Relaxed structures from a DFT study of interstitial O near the interface of amorphous ZrO2 on amorphous Al2O3

They can include metastable forms and reference structures, such as a clean host or a free molecule. Learned potentials proposed many of the starting structures, and made any amorphous part.

A periodic cell (Al52O159Zr40, charge +1, net moment 1 μB), relaxed in r2SCAN:
251
Lattice="11 0 0 0 11 0 0 0 23.5601" pbc="T T T"
O 0.712 4.443 0.16
Zr 0.011 6.488 0.174
Al 3.215 7.032 0.251
Zr 1.102 9.403 0.378
Zr 4.658 2.214 0.481
O 7.078 7.197 0.513
O 2.331 0.059 0.573
O 9.603 3.035 0.557
O 3.733 5.324 0.593
Zr 8.093 1.751 0.843
O 10.069 8.22 1.042
Zr 8.023 8.863 1.077
Zr 4.492 9.928 1.136
O 1.634 7.467 1.314
O 8.588 10.88 1.349
O 4.375 7.675 1.534
O 7.427 4.931 1.605
O 0.878 1.885 1.663
O 6.306 9.715 1.849
Zr 5.361 5.737 1.948
O 4.3 0.997 2.015
O 5.001 3.59 2.04
O 10.211 5.798 2.107
Zr 0.017 3.74 2.184
O 0.744 9.762 2.375
O 6.917 1.523 2.577
Zr 2.08 0.543 2.779
O 3.327 9.802 2.786
O 1.629 4.282 3.082
Zr 10.641 8.019 3.055
O 8.515 8.905 3.126
Zr 8.307 5.296 3.411
O 6.659 6.663 3.389
Zr 2.991 7.865 3.362
O 3.953 6.069 3.451
Zr 7.43 10.721 3.517
Zr 5.183 2.302 3.632
O 9.508 3.565 3.598
O 1.236 7.034 3.956
O 3.29 1.548 4.132
O 9.096 0.725 4.163
O 6.951 3.875 4.219
O 9.394 6.915 4.393
O 0.981 0.716 4.47
O 6.033 9.501 4.484
Zr 2.67 4.913 4.647
O 4.413 3.828 4.733
Zr 7.468 7.901 4.894
Zr 8.37 2.471 5.04
O 10.883 8.941 4.96
O 6.519 1.369 5.14
O 3.43 8.298 5.266
Zr 10.408 10.816 5.515
O 8.431 9.702 5.61
O 1.788 3.349 5.664
O 7.529 5.938 5.702
Zr 2.351 1.374 5.997
Zr 5.833 4.713 5.996
Zr 10.918 7.123 6.058
O 1.607 5.881 6.173
Zr 4.797 9.425 6.191
O 4.177 0.392 6.29
O 10.036 1.935 6.286
O 10.196 5.157 6.302
O 4.163 5.848 6.471
O 7.705 3.43 6.724
O 6.532 8.276 6.688
O 1.314 10.829 6.77
O 4.863 3.231 7.208
Zr 0.737 4.114 7.24
O 1.103 8.073 7.447
Zr 5.771 1.406 7.461
Zr 8.495 5.237 7.547
O 9.362 7.331 7.634
Zr 7.837 9.68 7.582
O 9.936 10.433 7.565
O 7.797 0.795 7.672
Zr 2.89 6.9 7.667
O 1.564 2.301 7.93
O 5.843 10.339 7.933
O 6.431 5.284 7.979
O 3.775 8.735 8.002
Zr 9.56 1.61 8.269
O 10.001 3.736 8.433
Zr 0.754 9.858 8.455
O 1.549 5.459 8.554
O 4.004 1.009 8.867
Zr 5.091 4.224 9.036
O 6.196 2.431 9.232
O 4.099 6.068 9.428
O 10.991 0.721 9.529
O 8.42 9.309 9.503
O 8.599 5.598 9.576
Zr 4.329 10.06 9.556
Zr 2.273 1.779 9.781
O 3.212 3.649 9.801
O 2.204 10.438 9.822
Zr 9.476 7.462 9.91
O 8.942 2.19 10.143
O 0.072 8.72 10.051
O 5.816 8.516 10.167
O 2.299 7.43 10.295
Zr 2.119 5.364 10.505
O 0.801 3.744 10.632
Zr 9.605 4.077 10.632
O 5.862 10.978 10.671
Zr 5.665 1.911 11.122
O 5.608 4.071 11.077
O 10.658 6.097 11.092
Zr 4.506 7.285 11.072
Zr 7.306 9.64 11.194
O 3.747 1.569 11.445
Zr 10.187 0.871 11.468
O 3.704 9.139 11.457
O 8.473 7.871 11.606
Zr 1.586 8.984 11.562
O 1.305 1.462 11.74
O 8.216 0.376 11.948
O 8.258 4.491 12.165
O 3.27 5.953 12.208
O 6.188 6.589 12.218
O 10.191 2.746 12.297
Al 0.895 3.199 12.35
Al 6.532 4.856 12.294
O 10.956 10.131 12.297
Al 2.748 1.256 12.892
Al 10.784 6.333 12.863
O 6.486 2.148 12.959
O 1.15 7.505 13.013
Al 7.567 7.38 13.124
O 0.706 4.834 13.184
O 6.973 9.13 13.172
O 2.134 10.491 13.397
Al 8.122 1.367 13.535
O 2.264 2.963 13.484
O 9.124 6.359 13.7
Al 2.76 6.659 13.787
O 4.216 0.716 13.891
O 9.805 0.746 13.881
Al 0.328 10.697 14.04
Al 8.419 4.59 14.145
O 6.631 4.657 14.062
O 3.58 8.236 14.142
Al 5.636 1.571 14.415
Al 3.585 10.047 14.447
O 8.66 2.858 14.471
O 7.029 0.496 14.734
O 4.391 5.903 14.671
Al 1.55 4.185 14.775
Al 6.867 9.723 14.842
O 6.784 7.358 14.918
O 0.889 1.266 14.957
Al 10.245 2.164 15.066
O 1.946 5.934 15.231
Al 4.925 7.567 15.178
Al 5.399 4.645 15.309
O 10.857 9.693 15.419
O 10.87 3.878 15.476
O 5.195 9.539 15.459
O 5.241 2.843 15.578
O 8.25 9.208 15.817
Al 2.26 1.446 16.018
O 2.487 3.312 16.041
O 8.455 5.245 15.973
O 3.05 10.805 15.995
Al 8.226 7.343 16.075
O 10.001 7.126 16.384
O 9.689 1.255 16.495
Al 9.352 10.453 16.515
Al 10.277 5.239 16.588
Al 0.082 8.495 16.704
O 4.29 7.397 16.845
Al 2.329 6.367 16.966
O 5.855 4.919 17.063
Al 4.365 10.347 17.187
Al 5.524 2.444 17.334
O 1.672 8.031 17.386
O 5.306 0.77 17.498
O 7.268 2.892 17.528
Al 7.644 4.71 17.503
O 0.757 5.596 17.507
O 2.325 1.673 17.716
Al 8.529 1.689 17.717
O 7.362 7.165 17.662
O 8.022 0.016 17.777
Al 2.5 3.502 17.848
O 10.316 9.699 17.825
O 3.199 5.234 18.04
Al 5.611 7.626 17.985
O 9.627 4.425 18.119
O 5.524 9.355 18.195
O 4.352 3.17 18.536
Al 4.881 4.98 18.62
O 3.033 10.204 18.582
Al 6.883 10.272 18.855
Al 2.155 8.726 18.956
Al 2.327 0.718 19.125
O 1.18 3.62 19.07
Al 0.148 5.101 19.157
O 9.112 2.063 19.304
O 7.632 5.129 19.261
O 5.319 6.575 19.339
Al 8.015 6.981 19.439
Al 10.598 10.382 19.429
O 0.628 0.785 19.593
O 9.743 6.847 19.677
O 7.671 8.88 19.651
Al 8.822 3.834 19.767
O 0.66 9.03 19.866
O 1.085 6.208 20.216
O 3.03 7.819 20.164
O 6.7 0.424 20.285
O 2.652 1.984 20.304
Al 0.828 2.462 20.376
O 5.302 4.394 20.416
Al 3.938 3.148 20.533
Al 0.013 7.562 20.62
O 9.409 10.78 20.628
Al 8.271 1.289 20.71
O 10.334 4.06 20.731
O 7.818 3.045 21.036
Al 2.66 6.205 21.023
Al 5.743 6.034 21.127
O 7.23 7.003 21.136
O 2.891 10.155 21.208
Al 7.184 8.734 21.338
O 2.935 4.429 21.353
Al 3.946 8.578 21.509
O 5.524 9.411 21.502
O 3.559 0.231 21.598
Al 5.44 0.311 21.597
O 5.045 2.193 21.605
Al 6.359 3.444 21.839
O 4.335 6.838 21.928
O 0.452 2.342 22.134
O 0.083 8.031 22.33
Al 9.45 10.626 22.393
O 8.408 1.033 22.49
O 6.406 5.059 22.536
Al 10.33 3.768 22.598
O 8.277 9.304 22.591
O 1.957 6.284 22.693
O 9.394 5.425 22.923
Al 2.481 4.464 23.141
O 0.023 10.901 23.105
O 3.183 8.779 23.187
O 5.357 0.303 23.368
Al 1.285 1.455 23.495
O 2.776 2.698 23.451
O 6.569 2.729 23.508
Al 7.729 5.652 23.536

A periodic cell (Al52O159Zr40, charge +1, net moment 1 μB), relaxed in r2SCAN:
251
Lattice="11 0 0 0 11 0 0 0 23.5601" pbc="T T T"
Al 3.274 7.166 0.044
O 0.72 4.47 0.092
Zr 0.037 6.525 0.16
Zr 1.028 9.47 0.279
Zr 4.685 2.283 0.438
O 9.652 3.036 0.497
O 3.739 5.466 0.541
O 7.007 7.196 0.568
Zr 8.142 1.76 0.807
O 2.512 10.92 0.758
Zr 4.505 9.933 1.028
O 10.044 8.187 1.078
Zr 8.025 8.844 1.101
O 1.629 7.547 1.225
O 4.346 7.804 1.408
O 8.511 10.906 1.475
O 0.981 1.904 1.605
O 7.466 4.954 1.601
O 6.302 9.755 1.807
Zr 5.363 5.821 1.867
O 4.372 1.144 2.02
O 5.031 3.719 1.997
O 10.245 5.76 2.115
Zr 10.992 3.782 2.16
O 0.805 9.752 2.409
O 6.994 1.663 2.611
Zr 2.103 0.599 2.845
O 3.407 9.919 2.766
O 1.627 4.265 3.061
Zr 10.697 8.048 3.055
Zr 2.968 7.966 3.228
O 8.503 8.939 3.157
Zr 8.302 5.311 3.394
O 3.938 6.182 3.364
O 6.671 6.681 3.389
Zr 7.399 10.79 3.393
Zr 5.191 2.431 3.595
O 9.496 3.533 3.577
O 1.293 7.001 3.853
O 3.316 1.604 4.168
O 9.015 0.654 4.332
O 6.959 3.928 4.252
O 9.407 6.931 4.391
O 0.98 0.75 4.509
O 6.109 9.602 4.518
Zr 2.621 5.05 4.572
O 4.393 3.966 4.676
Zr 7.465 7.94 4.897
O 10.981 8.945 4.957
Zr 8.349 2.486 5.065
O 6.441 1.488 5.187
O 3.435 8.397 5.162
O 1.819 3.424 5.647
Zr 10.434 10.778 5.566
O 7.498 5.991 5.764
O 8.604 9.473 5.777
Zr 2.361 1.444 6.016
Zr 5.791 4.776 5.987
O 1.511 5.943 6.147
Zr 10.8 7.145 6.098
Zr 4.772 9.457 6.162
O 4.161 0.432 6.344
O 10.077 2.009 6.314
O 10.115 5.151 6.303
O 4.103 5.915 6.464
O 6.479 8.322 6.696
O 7.659 3.442 6.755
O 1.351 10.859 6.814
O 4.829 3.26 7.189
Zr 0.687 4.111 7.176
Zr 5.792 1.44 7.401
O 1.04 8.112 7.444
O 7.827 0.791 7.603
Zr 8.441 5.22 7.582
Zr 2.808 6.932 7.638
Zr 7.825 9.669 7.623
O 9.982 10.468 7.628
O 9.358 7.279 7.723
O 1.587 2.34 7.931
O 6.366 5.33 8.008
O 3.724 8.768 7.974
O 5.841 10.386 7.97
Zr 9.588 1.6 8.266
O 9.983 3.738 8.463
O 1.502 5.438 8.519
Zr 0.819 9.883 8.474
O 4.024 1.024 8.968
Zr 5.046 4.224 9.019
O 6.19 2.463 9.216
O 3.986 6.149 9.453
O 8.468 9.303 9.534
Zr 4.347 10.031 9.547
O 0.064 0.748 9.552
O 8.553 5.574 9.629
Zr 2.248 1.775 9.81
O 3.186 3.689 9.789
Zr 9.465 7.413 9.929
O 2.233 10.439 9.893
O 8.957 2.136 10.148
O 1.996 7.51 10.075
O 5.886 8.495 10.139
O 0.105 8.672 10.103
Zr 2.051 5.332 10.461
O 0.829 3.678 10.643
Zr 9.605 4.033 10.632
O 5.805 10.929 10.8
Zr 5.605 1.897 11.082
O 5.568 4.113 11.066
O 10.69 6.035 11.078
Zr 4.715 7.178 11.087
Zr 7.341 9.642 11.225
O 3.688 8.915 11.36
Zr 10.208 0.872 11.487
O 3.695 1.68 11.484
O 8.51 7.86 11.635
Zr 1.572 8.987 11.643
O 1.296 1.436 11.803
O 8.236 0.354 11.957
O 3.193 6.081 12.093
O 8.278 4.425 12.168
O 6.287 6.521 12.228
O 10.198 2.748 12.298
Al 6.567 4.761 12.306
O 10.96 10.11 12.313
Al 0.91 3.179 12.388
Al 2.754 1.243 12.941
O 6.474 2.146 12.911
Al 10.793 6.278 12.864
O 1.12 7.487 13.024
O 0.753 4.813 13.183
Al 7.623 7.348 13.16
O 6.985 9.09 13.177
O 2.139 10.458 13.388
Al 8.12 1.36 13.525
O 2.25 2.919 13.563
O 9.147 6.299 13.686
O 4.265 0.638 13.809
Al 2.757 6.619 13.781
O 9.83 0.753 13.859
O 6.645 4.614 14.066
O 3.563 8.205 14.127
Al 0.328 10.686 14.079
Al 8.433 4.552 14.171
Al 5.625 1.554 14.384
Al 3.605 10.019 14.439
O 8.648 2.819 14.481
O 4.404 5.872 14.576
O 7.024 0.482 14.701
Al 1.551 4.101 14.848
Al 6.861 9.715 14.841
O 6.797 7.303 14.906
O 0.872 1.2 15.07
Al 10.233 2.126 15.097
O 1.983 5.844 15.236
Al 4.925 7.537 15.161
Al 5.397 4.625 15.293
O 10.836 3.85 15.449
O 5.194 9.486 15.429
O 10.822 9.642 15.402
O 5.202 2.825 15.546
O 8.229 9.186 15.823
O 3.066 10.802 15.942
O 8.436 5.211 15.963
Al 8.197 7.322 16.105
Al 2.191 1.338 16.234
O 2.387 3.192 16.174
O 9.972 7.085 16.382
O 9.648 1.217 16.506
Al 10.245 5.194 16.598
Al 9.323 10.417 16.553
Al 0.054 8.452 16.689
O 4.306 7.327 16.817
O 5.845 4.887 17.041
Al 2.285 6.26 16.984
Al 4.327 10.311 17.183
Al 5.492 2.407 17.317
O 1.624 7.92 17.328
O 5.291 0.733 17.431
O 7.238 2.839 17.508
Al 7.636 4.641 17.482
O 0.726 5.501 17.51
Al 8.5 1.649 17.743
O 7.332 7.165 17.667
O 10.341 9.685 17.824
O 8.013 10.969 17.805
O 2.473 1.545 17.94
Al 2.525 3.389 17.964
Al 5.583 7.614 17.987
O 9.579 4.361 18.086
O 3.19 5.169 18.072
O 5.514 9.338 18.183
O 2.941 10.075 18.369
O 4.398 3.152 18.58
Al 4.903 4.962 18.626
Al 2.106 8.662 18.866
Al 6.865 10.231 18.886
O 1.134 3.54 19.111
Al 0.134 5.051 19.19
O 7.594 5.1 19.218
O 9.103 2.055 19.32
O 5.294 6.567 19.346
Al 2.673 0.5 19.447
Al 7.981 6.943 19.439
Al 10.666 10.364 19.435
O 9.714 6.855 19.62
O 0.833 0.62 19.73
O 7.617 8.829 19.699
Al 8.799 3.841 19.757
O 0.665 8.979 19.857
O 1.117 6.244 20.129
O 3.051 7.921 20.119
O 6.664 0.43 20.25
Al 0.963 2.294 20.342
O 5.355 4.406 20.438
O 2.716 2.004 20.474
Al 3.965 3.202 20.579
Al 10.981 7.529 20.583
O 9.408 10.773 20.58
Al 8.223 1.275 20.709
O 10.226 4.289 20.71
O 3.774 10.636 20.694
Al 2.691 6.32 20.956
O 7.861 3.053 21.085
Al 5.684 6.056 21.169
O 7.241 6.913 21.166
O 2.983 4.543 21.304
Al 3.937 8.888 21.347
Al 7.173 8.645 21.395
Al 5.26 0.285 21.455
O 5.058 2.22 21.608
O 5.624 9.361 21.716
Al 6.373 3.459 21.837
O 4.306 6.942 21.903
O 0.358 2.424 22.029
O 0.006 8.014 22.292
Al 9.352 10.547 22.319
O 8.307 0.945 22.483
Al 10.272 3.873 22.508
O 6.328 5.057 22.609
O 1.937 6.356 22.618
O 8.288 9.199 22.623
O 2.141 0.316 22.965
O 9.366 5.475 22.954
O 3.093 8.899 22.977
Al 2.51 4.626 23.079
O 5.102 0.354 23.248
O 10.704 10.763 23.31
Al 1.33 1.869 23.408
O 2.824 2.894 23.428
O 6.606 2.721 23.515
Al 7.703 5.681 23.526

A periodic cell (Al52O159Zr40, charge +2), relaxed in r2SCAN:
251
Lattice="11 0 0 0 11 0 0 0 23.5601" pbc="T T T"
O 0.709 4.456 0.166
Zr 0.026 6.503 0.205
Al 3.24 7.084 0.214
Zr 4.603 2.206 0.447
Zr 1.11 9.431 0.363
O 7.125 7.213 0.507
O 2.35 0.084 0.599
O 9.561 3.041 0.555
O 3.738 5.357 0.583
Zr 8.063 1.749 0.824
O 8.815 10.871 0.97
O 10.089 8.223 1.073
Zr 8.036 8.897 1.066
Zr 4.501 9.947 1.139
O 1.68 7.502 1.308
O 4.4 7.724 1.498
O 7.415 4.925 1.588
O 0.876 1.894 1.651
O 6.374 9.854 1.827
Zr 5.347 5.736 1.925
O 4.33 1.014 2.022
O 4.987 3.597 2.023
O 10.181 5.775 2.107
Zr 0.018 3.734 2.184
O 0.755 9.786 2.387
O 6.979 1.478 2.583
Zr 2.081 0.553 2.779
O 3.34 9.816 2.797
O 1.62 4.296 3.086
Zr 10.616 8.083 3.075
O 8.508 8.983 3.123
Zr 2.964 7.88 3.342
Zr 8.311 5.292 3.373
O 3.93 6.087 3.422
O 6.658 6.655 3.381
Zr 5.192 2.314 3.595
O 9.509 3.564 3.605
Zr 7.345 10.703 3.666
O 1.195 7.075 3.951
O 3.307 1.542 4.139
O 9.081 0.716 4.165
O 6.94 3.853 4.202
O 9.358 6.932 4.385
O 0.983 0.721 4.484
O 5.963 9.428 4.491
Zr 2.675 4.914 4.646
O 4.411 3.827 4.715
Zr 7.437 7.863 4.903
Zr 8.365 2.471 5.021
O 10.833 8.957 4.993
O 6.515 1.315 5.123
O 3.383 8.269 5.28
Zr 10.397 10.838 5.516
O 8.352 9.727 5.606
O 1.789 3.338 5.654
O 7.496 5.919 5.715
Zr 2.364 1.369 5.998
Zr 5.819 4.677 5.997
Zr 10.884 7.109 6.044
O 1.567 5.868 6.151
Zr 4.755 9.377 6.219
O 4.176 0.355 6.301
O 10.021 1.942 6.295
O 10.153 5.151 6.303
O 4.128 5.809 6.475
O 7.664 3.412 6.714
O 6.509 8.247 6.702
O 1.321 10.826 6.788
O 4.837 3.187 7.204
Zr 0.701 4.081 7.21
O 1.06 8.052 7.444
Zr 5.751 1.367 7.474
Zr 8.461 5.218 7.553
Zr 2.843 6.875 7.649
O 9.309 7.331 7.637
Zr 7.82 9.645 7.594
O 9.925 10.419 7.559
O 7.776 0.768 7.692
O 1.557 2.294 7.929
O 6.394 5.256 7.993
O 3.741 8.701 8.019
O 5.827 10.301 7.963
Zr 9.541 1.584 8.276
O 9.97 3.715 8.433
Zr 0.752 9.846 8.444
O 1.53 5.41 8.529
O 3.984 0.968 8.879
Zr 5.051 4.185 9.032
O 6.163 2.406 9.247
O 4.055 6.066 9.443
O 10.992 0.702 9.531
O 8.43 9.309 9.522
O 8.575 5.58 9.583
Zr 4.319 10.017 9.569
Zr 2.252 1.752 9.783
O 3.182 3.635 9.804
Zr 9.446 7.438 9.91
O 2.192 10.404 9.851
O 0.048 8.707 10.068
O 8.934 2.158 10.151
O 2.131 7.414 10.2
O 5.846 8.489 10.165
Zr 2.07 5.345 10.486
O 0.781 3.717 10.634
Zr 9.595 4.051 10.628
O 5.818 10.939 10.732
Zr 5.642 1.887 11.14
O 5.582 4.069 11.081
O 10.648 6.069 11.088
Zr 4.611 7.203 11.073
Zr 7.316 9.638 11.214
O 3.723 1.575 11.449
O 3.683 8.998 11.415
Zr 10.185 0.858 11.478
O 8.469 7.852 11.615
Zr 1.557 8.966 11.568
O 1.292 1.444 11.753
O 8.207 0.369 11.96
O 8.265 4.463 12.174
O 3.227 6.01 12.169
O 6.218 6.545 12.225
O 10.182 2.732 12.301
Al 6.543 4.799 12.304
O 10.947 10.107 12.309
Al 0.888 3.182 12.359
Al 2.741 1.24 12.905
Al 10.773 6.307 12.861
O 6.481 2.153 12.966
O 1.125 7.491 13.019
Al 7.58 7.36 13.143
O 0.712 4.821 13.187
O 6.973 9.106 13.182
O 2.132 10.474 13.393
Al 8.121 1.361 13.544
O 2.256 2.946 13.496
O 9.126 6.337 13.709
Al 2.73 6.668 13.781
O 4.232 0.683 13.864
O 9.811 0.734 13.88
O 6.635 4.639 14.072
O 3.556 8.229 14.15
Al 0.328 10.677 14.062
Al 8.424 4.571 14.153
Al 5.627 1.556 14.421
O 8.665 2.843 14.484
Al 3.587 10.038 14.455
O 4.385 5.894 14.632
O 7.027 0.487 14.734
Al 1.557 4.161 14.787
Al 6.864 9.717 14.849
O 6.784 7.321 14.918
O 0.885 1.242 14.988
Al 10.246 2.142 15.079
O 1.959 5.916 15.241
Al 4.92 7.565 15.167
Al 5.383 4.633 15.295
O 10.858 9.675 15.449
O 10.874 3.863 15.483
O 5.195 9.501 15.453
O 5.218 2.839 15.57
O 8.252 9.188 15.812
O 8.462 5.223 15.977
O 3.047 10.802 15.986
Al 2.231 1.411 16.088
O 2.471 3.273 16.066
Al 8.221 7.333 16.08
O 9.999 7.104 16.422
O 9.675 1.232 16.498
Al 9.35 10.429 16.535
Al 10.279 5.211 16.596
Al 0.073 8.485 16.747
O 4.269 7.359 16.834
Al 2.371 6.375 16.968
O 5.834 4.906 17.052
Al 4.311 10.354 17.233
Al 5.502 2.43 17.327
O 1.655 8 17.431
O 5.287 0.761 17.452
O 7.251 2.873 17.506
Al 7.612 4.676 17.463
O 0.772 5.586 17.516
Al 8.502 1.66 17.707
O 7.34 7.167 17.655
O 2.347 1.652 17.792
O 8.006 10.987 17.769
Al 2.524 3.48 17.857
O 10.298 9.687 17.866
O 3.206 5.213 18.032
Al 5.586 7.618 17.986
O 9.664 4.404 18.131
O 5.496 9.343 18.222
O 2.948 10.204 18.519
O 4.351 3.161 18.564
Al 4.886 4.974 18.626
Al 6.894 10.224 18.862
Al 2.125 8.745 18.988
O 1.194 3.653 19.068
Al 2.264 0.682 19.23
O 7.641 5.118 19.2
Al 0.125 5.189 19.189
O 9.09 2.057 19.289
O 5.284 6.573 19.347
Al 8.053 6.955 19.401
Al 10.536 10.408 19.488
O 0.528 0.855 19.557
O 7.744 8.85 19.637
Al 8.812 3.824 19.738
O 9.802 6.78 19.667
O 0.637 9.074 19.911
O 6.685 0.416 20.226
O 1.148 6.275 20.197
O 3.044 7.964 20.249
O 2.525 2.127 20.333
Al 0.632 2.507 20.358
O 5.338 4.394 20.419
Al 3.938 3.199 20.542
Al 8.241 1.273 20.696
O 10.344 4.048 20.702
Al 0.027 7.585 20.651
O 9.398 10.821 20.735
O 2.581 0.069 21.04
O 7.816 3.064 21.019
Al 2.707 6.297 21.045
O 3.857 10.529 20.993
Al 5.758 6.042 21.14
O 7.289 6.941 21.092
O 2.984 4.508 21.349
Al 7.324 8.67 21.348
O 4.999 2.154 21.549
Al 4.073 8.675 21.531
Al 5.453 0.275 21.553
O 5.728 9.347 21.639
Al 6.347 3.434 21.826
O 4.368 6.888 21.941
O 0.383 2.361 22.14
O 0.105 8.021 22.358
O 8.216 1.045 22.457
O 6.404 5.055 22.546
Al 10.311 3.789 22.619
O 8.411 9.202 22.584
Al 9.372 10.705 22.596
O 1.965 6.305 22.698
O 9.409 5.434 22.91
Al 2.478 4.501 23.125
O 3.172 8.854 23.117
O 0.082 10.931 23.057
O 5.185 0.307 23.301
O 2.744 2.718 23.396
Al 1.258 1.445 23.465
O 6.506 2.717 23.495
Al 7.74 5.659 23.524
